{"compound": "sapphire (Al2O3)", "system": "Na_Al, total magnetization (μB): 1 for q = -1, 0 for q = -2", "method": "r2SCAN meta-GGA", "remark": "less sure for a partly filled level; from an extrapolated curve; such barriers missed their lab check, and real ones can be far lower", "classical hole trapping barrier from configuration-coordinate potential energy curves, defect charge -2 before capture [eV]": 0.07}
{"compound": "the gas-phase oxidative addition Ru(CH2CHCH2)2 + CH3OH → RuH(CH2CHCH2)2(CH3O)", "method": "ωB97X-D3(BJ)", "singlet TS entropy relative to isolated reactants (T = 298 K, p = 1 bar) [J/(mol K)]": -166.4, "zero-point vibrational energy contribution to the enthalpy of activation from separated reactants along the singlet path [kJ/mol]": -2.8}